DFT-PBEsol gives Ta2MoGa (space group P4/mmm) a K$_{0}$ of 210 GPa.
DFT-PBEsol gives WIrCuAl$_{3}$ (space group P2/m) a K$_{0}$ of 134 GPa.